At the rev-vdW-DF2 level, MoF5* → MoF4* + F* on the Si-terminated tetragonal MoSi2(112) surface (remark: this method puts whole depositions too far uphill) shows an energy change of the surface reaction, each species adsorbed on its own of -0.96 eV.